Crystal & Space group & System & Theory & Remark & Result \\
\hline
V_O point defect at the 180° DW on (010) in o-HfO2 (Pca2_1) & - & with the tetragonal pattern kept and the polar layers in register, at +1% biaxial strain across the polar axis, charge +2, defect at (0.25, 0.75, 0.25) of the non-polar parent's cell, 3-fold O site, one defect per 53 Å² of wall & HSE06 on r2SCAN+rVV10 geometries & not checked against measurements; the wall slides freely from some places; the wall is held partway through a step, so it depends on the defects' spacing; uncorrected for its images' field, which can attract the wall & domain-wall binding energy of the defect (positive = bound) 0.496 eV \\
alpha-Al2O3 & No. 167 & C_O-Ge_Al associate, charge 0, spin 1/2, about C1 symmetry, nucleus: Al with 5 O at 1.88 to 2.03 Å and 1 C at 1.91 Å, 1.91 Å from the atom with the most spin & DD-PBE0 on HSE06 geometries & the isotropic part lacks core polarization & isotropic ²⁷Al HFCC -24.6 MHz; ²⁷Al dipolar hyperfine coupling b (A∥ = a_iso + 2b) 2.26 MHz \\
Sr and Sn co-doped wurtzite GaN (16.7% and 16.7% of cation sites, respectively) & - & cell relaxed to zero stress, single Ga32Sr8Sn8N48 SQS, lowest-energy polarization inversion path found with no imposed uniformity, 48 f.u. & DFT-PBEsol & not checked against measurements & switching barrier Eb 64.1 meV per formula unit \\
a single W adatom on Cu(111) with Al in a quarter of its top layer & - & - & transition-state theory on RPBE with r2SCAN+rVV10's prefactor & not checked against measurements; functionals disagree on its spin; the added element's arrangement is assumed & Γ_hop per path in the easiest direction at 25 °C 1.4e+10 s⁻¹; Γ_hop per path in the easiest direction at 100 °C 3.5e+10 s⁻¹ \\
the gas-phase dissociative ionization e⁻ + Fe(OAc)3 → Fe(OAc)2⁺ + OAc + 2 e⁻ & - & - & ωB97M-V//ωB97X-D3(BJ) & not checked against measurements & minimum energy thermochemically required for the reaction at 0 K 11.13 eV \\
aqueous oxidation of the Ge-Ge bond of Ge(OGeH3)3-GeH3 (a cluster model of germanium under its native oxide) by peracetic acid & - & 3 additional explicit water molecules, 1 M etchant, stepwise oxidation & r2SCAN-D4/SMD//B3LYP-D4 & this method missed its lab check; B3LYP-D4 and ωB97M-V disagree, so the saddle may be misplaced; ωB97M-V's barriers for Ge and SiGe are far above those from measured etch rates & Gibbs free energy barrier at 25 °C (largest rise from the reactants or any preceding minimum) 68.7 kJ/mol; log10 of the Eyring rate constant per bond (s⁻¹) at 25 °C and 1 M etchant 0.8 \\
amorphous SiBCN with 8 at.% H (Si28B24N54C8H10 model) & - & one Xe atom & r2SCAN on r2SCAN+rVV10 geometries & not checked against measurements; the glass is a bond-switching model; in some cells what the saddle joins is unconfirmed, or a structure isn't fully relaxed, or the barrier is only a lower bound for its path, or one of the path's saddles is unconfirmed, so the barrier may be too low & median permeation barrier over 5 cells (highest point on the lowest-barrier path through the glass, relative to the free gas) 3.76 eV \\
interfacial Bi at coincident Cu(111)/w-AlN(000-1) (N-terminated) & - & substitution at the most compressed Cu site, coverage one solute per 0.72 nm², 13 and 9 surface cells matched, relative rotation 13.9°, AlN strained -2.2% and -2.2% & DFT-r2SCAN & not checked against measurements; an idealized interface, with no sites tried inside the AlN; the cell's two interfaces act on each other across the thin layer; may depend strongly on the coverage & E_seg relative to a substitutional site in bulk Cu (negative if bound) -1.68 eV \\
extra oxygen atom in an interstitial position near the SiO2/SiC(11-20) boundary (4H polytype) & - & 1.7 Å into the 4H-SiC from interface 2, bonded to 3 Si at charge +2, bonded to 1 C + 1 Si at charge -2 & TASK & one site in one model; includes a wider rearrangement of the stack; the same calculation in HSE06 missed its lab check & defect effective U parameter centered on charge state -1 0.00 eV \\
nickel-containing Σ = 3 (112)[1-10] symmetrical tilt boundary in face-centred cubic Rh & - & Rh-site substitution, solute areal density 5.65 nm⁻² & LDA + Landauer transport & the same calculation in r2SCAN missed its lab check on pure metals' clean boundaries; the functionals differ widely on the added resistance; what a magnetic solute adds depends strongly on the functional; the functionals differ on the solute's moment; may not be converged; its magnetic state is unsure & solute-induced increase in specific grain boundary resistance -0.013 fΩ m²; ASR (area-specific resistance) 0.371 fΩ m²; R̄ 46.0 %; ballistic Landauer conductance per unit area 1.242 ×10¹⁵ S/m² \\
initially bare cubic TaN(100), after adsorbing 20.8 F per nm² & - & reaction HF(g) → F(surface) + 1/2 H2(g), 0.77 nm² cell & r2SCAN+rVV10 & not checked against measurements; a rebuilt layer, which a real surface needn't reach; r2SCAN+rVV10's magnetism here may be an artefact; the slab may be too thin; the starting surface has a lower form & ΔEr averaged over coverage from 0 to this value -1.83 eV \\
Mo(CH2CHCH2)4 on CH2CHCH2/Mo(110) at a precoverage of 2.9 CH2CHCH2/nm² & - & periodic surface cell of 1.75 square nanometres & r2SCAN+rVV10//rev-vdW-DF2 & the same calculation in rev-vdW-DF2 missed its lab check on clean surfaces; the layer rearranges into a higher form than its reference, and a lower one may exist; the search may have missed a lower arrangement of the layer; it binds differently on the clean surface & weakening of adsorption relative to the clean surface (positive if weaker) 1.73 eV \\
TiB2 & P6/mmm & Sn on B's site, rich limits set by the pure elements or spontaneous vacancies, ignoring other compounds & DFT-r2SCAN & not checked against measurements; may not be converged with the cell's size & dissolution energy of Sn from bulk Sn (Ti-rich) 7.30 eV; dissolution energy of Sn from bulk Sn (B-rich) 8.98 eV \\
amorphous mixed oxide of indium, gallium and zinc in the atomic proportions 2:3:1 & - & Zn atom (bonded to 5 O; to 4 O without the defect; 2.46 Å from the defect) at interstitial H (charge -1; as a hydroxyl; nearest metals Ga at 2.3 Å, Zn at 2.5 Å, Zn at 2.8 Å, Ga at 2.9 Å and In at 2.9 Å) & DFT-r2SCAN & not checked against measurements; a learned potential made the glass; it may ionize in a larger cell; metals trap two of the electrons, and in HSE06 such forms are almost never as stable as charge +1; without the cell's charged background, about 0.2 eV higher per unit of positive charge; with the core hole its sign may differ & ΔEB(Zn 1s, initial state) with respect to the pristine-film Zn average -0.23 eV; Zn 1s binding energy shift without final-state effects, relative to the same atom in the absence of the defect -0.43 eV \\
single Sb atom adsorbed at an A-type, square-microfaceted step of Re(0001) & - & - & RPBE & not checked against measurements & E_ads at the step foot (vs. free atom, negative = bound) -4.659 eV \\
ordered Hf0.5Zr0.5O2 & No. 7 & point defect Zn_Hf, spin-polarized, total moment 1 μB at charge state -1 and 0 μB at charge state -2 & HISS & one charge is never the lowest (negative U) & mass-weighted displacement ΔQ between charge states -1 and -2 3.29 amu^½ Å; largest shift in atomic position between the relaxed -1 and -2 charge states 0.25 Å \\
formation of SiH3* and H* from SiH4* on the Ni/Si-terminated NiSi(111) slab with PF3 preadsorbed at a surface density of 2.6 nm⁻² & - & periodic surface cell of 1.16 square nanometres & harmonic transition-state theory on r2SCAN+rVV10//rev-vdW-DF2 & the same calculation in rev-vdW-DF2 missed its lab check on clean surfaces' barriers & lg(k_fwd/s⁻¹) at 200 °C 9.4; lg(k_fwd/s⁻¹) at 300 °C 9.8; lg(k_fwd/s⁻¹) at 400 °C 10.0; log10 of the backward rate constant in site⁻¹ s⁻¹ at 300 °C and unit coverages -2.9; log₁₀ of the reaction probability per gas-surface collision at 300 °C, without blocking by the layer -2.1 \\
a 3-atom In cluster on bare Ge(100), with buckled dimers (p(2×2)) & - & unreacted with the surface & r2SCAN+rVV10 & this method missed its lab check; may include a change of the surface itself & energy of the non-flat (heaped or upright) geometry referenced to the flat-lying geometry 1.44 eV \\
monoclinic ZrO2 & - & N_O-Nb_Zr associate, charge 0, on the O site with 4 Zr at 2.15 to 2.27 Å, atom: Nb with 1 N at 1.95 Å and 6 O at 1.97 to 2.26 Å, part of the defect & DFT-r2SCAN & - & Nb Bader charge q (ground state) 2.72 e \\
amorphous In-Zn-O with In:Zn = 1:2 & - & H atom (neighbours Zn at 1.66 Å (which has 4 O), In at 1.84 Å (4 O); nearest O at 2.56 and 2.67 Å) at an O vacancy holding two H (charge 0; as two H on metals; the missing O was bonded to 2 In and 1 Zn; nearest metals Zn at 1.8 Å, In at 1.9 Å, In at 2.4 Å, In at 3.1 Å and Zn at 3.6 Å) & DFT-r2SCAN & such values missed their lab check, which had only other elements; a learned potential made the glass & ²H quadrupole coupling C_Q (eQV_zz/h) 0.051 MHz; asymmetry ηQ of the quadrupole coupling tensor 0.63 \\
W2N & I41/amd & free-standing 0.64 nm thick (100) film, 3 atomic layers, 300 K, current along [010] & PBEsol on rescaled r2SCAN geometries & not checked against measurements & Sharvin conductance per width GSh/W at a Fermi-level offset of -0.2 eV 5.04 G₀/nm; Sharvin conductance per width GSh/W at a Fermi-level offset of -0.1 eV 5.90 G₀/nm; Sharvin conductance per width GSh/W at a Fermi-level offset of +0.1 eV 5.18 G₀/nm; Sharvin conductance per width GSh/W at a Fermi-level offset of +0.2 eV 5.86 G₀/nm \\
clean w-ZnO(10-10) & - & reaction SiH2(NEt2)2 → SiH2(NEt2)* + NEt2* (dissociative adsorption), 1.34 nm² simulation cell & r2SCAN+rVV10 & crowded by its periodic images; the saddle may be that of another motion & ΔZPE‡ (transition state minus adsorbed state) -0.07 eV; ZPE(TS) − ZPE(separated reactants) -0.06 eV \\
Ce_Zn-doped MgZnO2 (Pmc21) at 12.5% site fraction, 2.6×10²¹ Ce/cm³ & - & long-range-ordered alloy, regularly spaced neutral dopants, constrained to the pristine r2SCAN cell, no SO coupling & DFT-r2SCAN & not checked against measurements; the band is ill-defined, so it's taken as rigid; dopant states pin the Fermi level, so the carrier count is an estimate & EF relative to the CB edge 1.352 eV \\
gallium on the arsenic site near the interface of Al2O3 on cation-terminated In0.5Ga0.5As(001) & - & in In0.5Ga0.5As, 4.7 Å from Al2O3/In0.5Ga0.5As interface 2, lower cation-terminated In0.5Ga0.5As(001) face, site coordinated by 2 Ga and 2 In & HISS & one site in one model; not converged with the cell's size; the same calculation in HSE06 missed its lab check & Fermi level position above the In0.5Ga0.5As VBM where the stable charge state changes between +1 and 0 0.06 eV; Fermi level position above the In0.5Ga0.5As VBM where the stable charge state changes between 0 and -1 0.52 eV \\
C on O's site near the interface of amorphous HfO2 on amorphous In2O3 & - & 2.3 Å into the amorphous In2O3 from interface 1 & DFT-r2SCAN & one site in one model; shallow levels aren't counted; includes a wider rearrangement of the stack; a lower state of another sort isn't counted & q for E_VBM ≤ EF ≤ E_CBM in a-In2O3 6 e \\
Si2CN4 & Aea2 & La on Si's site & DFT-r2SCAN & a lower state may be missing & N_unpaired (q = -3) 0.0 \\
antipolar orthorhombic HfO2 (Pbca) with 12.5 cat.% Gd, 6.25 cat.% Si and charge-compensating oxygen vacancies (3.12% of O sites) & - & relaxed lattice parameters and positions (zero stress), one Hf26Gd4Si2O62 SQS, no configurational averaging & r2SCAN+rVV10 & - & volume per cation site 33.60 Å^3 \\
ZrC & No. 225 & point defect Li_Zr & DFT-r2SCAN & not checked against measurements & solution energy of Li relative to bulk Li and bulk Zr 6.30 eV \\
wurtzite GaN & - & point defect W_i, charge +1, spin 1/2, about Cs symmetry, nucleus: W with 3 N at 1.81 to 2.16 Å and 4 Ga at 2.34 to 2.71 Å, part of the defect and with the most spin & PBEsol on HSE06 geometries & transition-metal guests' couplings missed their lab check; the orbital term is left out, and may be large; the isotropic part lacks core polarization & b(¹⁸³W) (hyperfine tensor with A∥ = a + 2b) 9.57 MHz \\
SnSSe on SnSe2 with the S plane at the interface (S-Sn-Se upward), midway between AbC AbC and AbC BcA stacking & - & stacking listed bottom to top, anions in uppercase, layers strained to a common in-plane lattice constant & r2SCAN+rVV10 & not checked against measurements & stacking energy relative to AbC AbC 24.86 meV per unit cell; interlayer spacing d (between the facing atomic planes) 3.233 Å; dipole potential step (upper vacuum relative to lower vacuum) 254.9 mV \\
wurtzite AlN & - & point defect P_Al, spin-polarized, total moment 0 μB at charge state +2 and 1 μB at charge state +1 & r2SCAN + one-dimensional multiphonon theory with HSE06 coupling & one charge is never the lowest (negative U); from an extrapolated curve; near or past the s-wave limit, so it only shows fast capture; such values missed their lab check badly, and real capture can be far faster & direct multiphonon electron capture cross-section at room temperature, charge state +2 9.9e-14 cm² \\
amorphous Ga-Zn-O with Ga:Zn = 5:1 & - & Zn atom (bonded to 4 O; 3.02 Å from the defect) at interstitial H (charge -1; as H on metal; nearest metals Ga at 1.6 Å, Ga at 2.3 Å, Ga at 2.8 Å, Ga at 2.9 Å and Zn at 3.0 Å) & HSE06 on r2SCAN geometries & such values missed their lab check; a learned potential made the glass; usually not the lowest form at this charge; the sign means little, as η is near 1 & zinc-67 quadrupolar coupling C_Q 11.6 MHz \\